RPBE predicts that the (11-20) surface of HgZnS2 in R3m (remark: relaxed again to a volume 11% larger than its try's) has a RPBE-calculated hydrogen adsorption energy ΔE_H* of 0.64 eV.